## vacuum-separated HfO2 (110) slab containing 6 cation planes and constructed from the tetragonal structure (space group P42/nmc), orientation given for a 3.6 × 3.6 × 5.2 Å bulk cell, each surface carrying 2 adsorbed HF per 26 Å²
r²SCAN+rVV10 results
remark: the same calculation in HSE06 missed its lab check; it may have no barrier to the lower form; sensitive to the arrangement of H; only metastable; the k-mesh can miss a band edge
ionisation energy from the bulk band edge (mean of both faces): 7.47 eV

## bare TiN(100), reaction [C5H7O2]* + Ru(C6H6)(chd) → [C5H7O2]Ru(C6H6)* + chd (Ru(C6H6)(chd) = (benzene)(1,3-cyclohexadiene)ruthenium) at a full inhibitor layer of acetylacetone (enol) (bound by Hacac → C5H7O2* + ½ H2; 3.4 per nm²), 1.78 nm² cell, gas at 10 Pa
transition-state theory on r²SCAN+rVV10 results
remark: not checked against measurements; from a constrained structure, not a true saddle; with estimated vibrations
log10 γ (γ = reaction probability per collision) at 250 °C: -51.5

## fluorinated (-111) surface of monoclinic ZrO2 with 18.0 F atoms per nm², ligand transfer F* + HCl → Cl* + HF, which hands Cl to a top Zr atom (originally bonded to 5 F and 3 O), 1.33 nm² surface cell
RPBE//r²SCAN+rVV10 results
remark: not checked against measurements; the ligand ends on another atom; the starting site has a lower form; the surface is metastable, as it has a lower form
overall reaction energy, separated reactants to separated products: 0.67 eV

## NH2/OH/NH-terminated amorphous Si2N2O (1.7, 3.4 and 3.4 groups/nm², respectively), reaction O-H* + MoO2Cl2 → O-MoO2Cl* + HCl at a full inhibitor layer of (dimethylamino)trimethylsilane (bound by SiMe3(NMe2) + H* → SiC3H9* + C2H7N; 2.5 per nm²), 1.18 nm² slab cell, gas phase at 10 Pa
transition-state theory on r²SCAN+rVV10 results
remark: not checked against measurements; its edge-sharing tetrahedra may be unusually reactive; one patch of a glass that a learned potential made; the slab has a lower form; with estimated vibrations
Arrhenius activation energy at 400 °C, relative to the adsorbed state: 1.19 eV
log10(ν / s⁻¹) of the reaction out of the adsorbed state at 400 °C: 11.1
log10[k(400 °C)/s⁻¹] for the adsorbed precursor state reacting: 2.2
log k_b (base 10, backward reaction, s⁻¹) at 400 °C: 12.0
log10 γ (γ = reaction probability per collision) at 400 °C: -11.9

## NO on bare, buckled-dimer Si0.5Ge0.5(100) with p(2×2) periodicity, molecular adsorbate, areal density 0.82 nm⁻²
HSE06-D3//r²SCAN+rVV10 results
remark: the same calculation in r2SCAN+rVV10 missed its lab check; one random arrangement of the alloy; at best metastable, as a reacted form is lower in r2SCAN+rVV10; a bond of the surface opens
adsorption energy E_ads (negative = exothermic): -1.17 eV

## amorphous In-Ga-Zn oxide (In:Ga:Zn = 1:2:1), O atom (bonded to 3 In; to 3 In and 1 Ga without the defect; 3.99 Å from the defect) at an O vacancy holding one H (charge +1; as H on metal; the missing O was bonded to 3 In and 1 Ga; nearest metals In at 1.9 Å, In at 2.5 Å, In at 2.6 Å, Ga at 2.7 Å and Zn at 3.0 Å)
r²SCAN results
remark: such values missed their lab check; a learned potential made the glass; includes a lasting rearrangement of the glass
¹⁷O quadrupolar coupling constant C_Q: 4.24 MHz
electric field gradient asymmetry parameter: 0.31

## Si–Ge bond cleavage in SiH(SiH3)2-GeH3 (a cluster model of SiGe) by HF in aqueous solution, 3 additional explicit H₂O, etchant at 1 mol L⁻¹, associative reaction path
ωB97M-V/SMD//B3LYP-D4 results
remark: this method missed its lab check; ωB97M-V's barriers for Ge and SiGe are far above those from measured etch rates
gas-phase electronic energy term in the Gibbs free energy barrier ΔG‡ at 25 °C: 113.9 kJ/mol
implicit solvation term in ΔG‡ (25 °C): -57.8 kJ/mol
vibrational zero-point term in the activation Gibbs energy at T = 25 °C: 1.7 kJ/mol
thermal enthalpy component of the free energy barrier at 25 °C: 2.0 kJ/mol
entropic contribution (−TΔS‡) to the Gibbs free energy of activation at 25 °C: 46.2 kJ/mol

## dissociative electron capture by gaseous TiF4(PH3) to give TiF3(PH3)⁻ and atomic fluorine
ωB97M-V//ωB97X-D3(BJ) results
remark: not checked against measurements
0 K thermochemical limit for the reaction: 4.64 eV

## zinc-blende InP (F-43m), Er replacing In, with 1 × 10²⁰ cm⁻³ of charge-neutral defects
HSE06 (partly with r²SCAN force constants) + T-matrix and Boltzmann transport results
remark: the same calculation in r2SCAN missed its lab check
average phonon-defect relaxation rate 1/τ at 0.5 THz, mass mismatch only: 0.010 ns⁻¹
average phonon-defect relaxation rate 1/τ at 1 THz, mass mismatch only: 0.27 ns⁻¹
average phonon-defect relaxation rate 1/τ at 1.5 THz, mass mismatch only: 4.6 ns⁻¹
average phonon-defect relaxation rate 1/τ at 2 THz, mass mismatch only: 18 ns⁻¹
average phonon-defect relaxation rate 1/τ at 3 THz, mass mismatch only: 9.4 ns⁻¹

## gaseous Ru(EtCp)Et, name: ethyl(ethylcyclopentadienyl)ruthenium
ωB97M-V//ωB97X-D3(BJ) results
multiplicity of the electronic ground state: 1

## interstitial O in amorphous In-Zn oxide (In:Zn = 1:3), at a site where it rests at charge 0 as a peroxide ion, with O bonded to Zn at 2.07 Å, In at 2.28 Å, In at 2.41 Å, and O bonded to Zn at 2.05 Å, Zn at 2.10 Å, In at 2.22 Å, Fermi level at the conduction band minimum, against ½O2
DD-PBE0 results
remark: a learned potential made the glass; not checked against measurements, and a related check on crystals missed; one site in one model
ΔE_f (charge -2): -1.19 eV

## sublimation Sn2(NEt2)2(Me)4Cl2(s) → Sn2(NEt2)2(Me)4Cl2(g), molecular solid, space group: C2/c, formula units per primitive cell: 4
r²SCAN+rVV10//rev-vdW-DF2 results
remark: the same calculation in rev-vdW-DF2 missed its lab check on differences between like compounds
electronic sublimation energy (no vibrational corrections): 151.5 kJ/mol
enthalpy of sublimation at 298 K, estimated as the static sublimation energy minus 2RT: 146.6 kJ/mol

## bare cubic TaN(100), distorted, reaction BuPO3H2 → O2P(OH)Bu* + H* (by O-H scission, with the H going to the surface's N; BuPO3H2 = butylphosphonic acid), 1.54 nm² cell
rev-vdW-DF2//r²SCAN+rVV10 results
remark: not checked against measurements; a structure isn't fully relaxed; its electronic state is in doubt; the ideal slab's distortion is peculiar to this cell
reaction energy before product desorption, relative to the separated reactants: -3.06 eV

## wurtzite GaN (P6_3mc), nitrogen–gallium divacancy, charge +3, spin 3/2, about Cs symmetry, nucleus: Ga with 4 N at 1.93 to 1.94 Å, 1.94 Å from the atom with the most spin, mean of 2 alike, the lower in isotropic coupling's size of 2 such
HSE results
remark: a state with opposed spins is lower; the ground state is unsure; the isotropic part lacks core polarization
⁶⁹Ga A-tensor eigenvalue of least magnitude: -30.7 MHz
⁶⁹Ga principal hyperfine coupling constant (second largest in magnitude): -33.9 MHz
⁶⁹Ga A-tensor eigenvalue of largest magnitude: -34.9 MHz

## the gas-phase reaction Se(NHtBu)2 → Se(NH2)(NHtBu) + Me2C=CH2
transition-state theory on CCSD(T)//PBE0-D3(BJ) results
remark: not checked against measurements
common logarithm of the unimolecular rate coefficient in the high-pressure limit (s⁻¹), 200 °C: -17.0
common logarithm of the unimolecular rate coefficient in the high-pressure limit (s⁻¹), 300 °C: -11.6
common logarithm of the unimolecular rate coefficient in the high-pressure limit (s⁻¹), 400 °C: -7.8

## 2H-MoS2 (P63/mmc), Ga on Mo's site
HSE results
remark: a lower state may be missing; not checked against measurements
(1-/2-) double acceptor level above the valence band: 0.92 eV
(1-/2-) double acceptor level below the conduction band: 0.53 eV

## a-InGaZnO4 obtained at a quenching rate of 3 K ps⁻¹, Zn atom (bonded to 4 O; 2.96 Å from the defect) at an O vacancy holding two H (charge +2; as one H on metal and a hydroxyl; the missing O was bonded to 2 In and 1 Ga; nearest metals Ga at 1.9 Å, In at 2.0 Å, In at 2.3 Å, Ga at 3.3 Å and Zn at 3.6 Å)
HSE06 on r²SCAN geometries results
remark: such values missed their lab check; a learned potential made the glass
⁶⁷Zn quadrupolar coupling constant C_Q: 32.2 MHz

## HfO2 in the polar orthorhombic Pca2_1 structure with La replacing 6.25% of the cations and O vacancies on 1.56% (compensating) and 3.12% (uncompensated) of the O sites, zero pressure, one Hf30La2O61 SQS
DFT-LDA results
remark: not checked against measurements
cell length a: 5.200 angstrom
b-axis lattice parameter: 4.992 angstrom
cell length c: 5.029 angstrom

## the transition state of the gas-phase reaction Hf(CH3)2Cp2 + cyclo[CH2SiH2CH2SiH2] → Hf(CH2SiH2CH2SiH2CH3)(CH3)Cp2, singlet path; second reactant: a molecular model of a carbosilane ring of two Si; surface modeled: a low-k organosilicate
ωB97X-D3(BJ) results
remark: another of the model's groups binds in the highest saddle, which may lie too low
length of the forming Si–C bond: 2.18 angstrom
Mayer bond order (MBO) of the Si–C bond being formed: 0.56

## isolated neutral Ar–Sr diatomic system, lowest-energy electronic solution found
scalar-relativistic r²SCAN results
energy separation of the two lowest-lying electronic configurations found at an internuclear distance of 1.2 Å: 0.13 eV
energy separation of the two lowest-lying electronic configurations found at an internuclear distance of 1.3 Å: 0.49 eV

## gas-phase reaction HfCpCl3 + SiH(NH2)3 → HfHCl3 + Si(NH2)3(cyclo[CHCHCHCHCH]), second reactant: a molecular model of a hydride on nitride; surface modeled: silicon nitride
ωB97X-D3(BJ) results
new Hf–H bond length in the first product: 1.83 angstrom
Mayer bond order of the first product's new hafnium–hydrogen bond: 0.98
Hirshfeld partial charge on the Hf atom of the first product: 0.66 e
newly formed Si–C bond distance in product 2: 1.91 angstrom
Mayer bond order of the second product's new silicon–carbon bond: 0.92
Hirshfeld atomic charge of Si in the second reaction product: 0.45 e

## gas-phase reaction MoOCl4 + HOSiH2OSiH2OH → Mo(OSiH2OSiH2OH)(OH)Cl4, second reactant: a molecular model of a pair of neighbouring silanols; surface modeled: silica
ωB97M-V//ωB97X-D3(BJ) results
remark: not checked against measurements
enthalpy of reaction at 298 K: 17.7 kJ/mol
molar Gibbs energy change on reaction at 100 °C and a pressure of 1 bar: 94.3 kJ/mol
molar Gibbs energy change on reaction at 200 °C and a pressure of 1 bar: 115.1 kJ/mol
molar Gibbs energy change on reaction at 300 °C and a pressure of 1 bar: 135.7 kJ/mol
molar Gibbs energy change on reaction at 400 °C and a pressure of 1 bar: 156.2 kJ/mol

## gaseous CrO2F⁻, triplet, anion of: fluorodioxochromium
ωB97M-V//ωB97X-D3(BJ) results
remark: the singlet is spin-contaminated, so the true gap may differ much
singlet energy relative to the triplet (without ZPE): 0.27 eV

## second intermediate in the aqueous cleavage of the Si-Si bond of SiH(OH)2-SiH3 (a cluster model of silicon) by OH⁻, 3 further explicit waters, etchant at 1 mol/L, associative path; at this point: with the bond broken and a new group on the center
B3LYP-D4/C-PCM results
silicon–silicon separation along the bond to the leaving group: 4.337 angstrom

## decomposition of surface-bound CFO to surface-bound CO and fluorine adatom on Ru(0001)
RPBE//rev-vdW-DF2 results
remark: not checked against measurements
reaction energy relative to isolated adsorbed species, without coadsorbate interactions: -1.11 eV

## the gas-phase ion-pair formation e⁻ + CHF2CHF2 → CHF2CF2⁺ + H⁻ + e⁻, parent molecule: 1,1,2,2-tetrafluoroethane
ωB97M-V//ωB97X-D3(BJ) results
remark: not checked against measurements
0 K thermochemical limit for the reaction: 12.40 eV

## near-interface O dangling bond back-bonded to two Hf for amorphous HfO2 on monolayer WSe2, 1.2 angstroms inside the HfO2 (amorphous) from interface 2
TASK results
remark: one site in one model; one charge is only metastable; the same calculation in HSE06 missed its lab check
CTL (+1/0) referenced to the VBM of single-layer WSe2: -0.47 eV
CTL (+1/-1) referenced to the VBM of single-layer WSe2: -0.76 eV
CTL (0/-1) referenced to the VBM of single-layer WSe2: -1.05 eV

## Y,Si-codoped t-HfO2 (P42/nmc) with 12.5% Y and 6.25% Si on the cation sublattice and 3.12% of O sites vacant for charge compensation, zero pressure, one Hf26Y4Si2O62 SQS
r²SCAN results
remark: not checked against measurements
smallest pseudocubic lattice constant: 5.098 angstrom
intermediate-length cell edge in the pseudocubic setting: 5.129 angstrom
length of the longest pseudocubic cell edge: 5.138 angstrom

## dissociation of an isolated InFBr2 molecule into InFBr and Br⁻ upon capture of a free electron
B2GP-PLYP-D3(BJ)//ωB97X-D3(BJ) results
remark: not checked against measurements
0 K thermochemical limit for the reaction: -0.12 eV

## isolated neutral Cl–Rh diatomic system, most stable electronic state found, E = 0 for the dissociated atoms
scalar-relativistic CCSD(T) results
remark: not checked against measurements
interaction energy at a separation of 0.3 Å: 5438.3 eV
interaction energy at a separation of 0.35 Å: 3777.3 eV
interaction energy at a separation of 0.4 Å: 2629.2 eV
interaction energy at a separation of 0.45 Å: 1880.3 eV
interaction energy at a separation of 0.5 Å: 1382.7 eV
interaction energy at a separation of 0.6 Å: 795.0 eV

## amorphous SiO2 with 4.1×10¹⁴ OH/cm², reaction O-H* + Ru(acac)2(CO)2 → O-Ru(acac)(CO)2* + Hacac (Ru(acac)2(CO)2 = bis(acetylacetonato)dicarbonylruthenium) at a full inhibitor layer of (dimethylamino)trimethylsilane (bound by SiMe3(NMe2) + H* → SiC3H9* + C2H7N; 2.8 per nm²), less one molecule per cell,, 1.45 nm² supercell
r²SCAN+rVV10 results
remark: one patch of a glass that a learned potential made; the slab has a lower form
QTAIM charge of the reacting H atom at the transition state: 0.66 e
QTAIM charge of the reacting Ru atom at the transition state: 1.43 e

## CsCl-type NiAl(110) / 3.4 O atoms nm⁻² / CsCl-type NiAl(110), bottom-to-top order, close-packed directions parallel
LAK + Landauer transport results
remark: the same calculation in r2SCAN missed its lab check on sharp joins of pure metals; an idealized interface
RA product: 0.935 fΩ m²
R̄: 48.9 %
Landauer conductance per unit cross-sectional area: 0.5231 ×10¹⁵ S/m²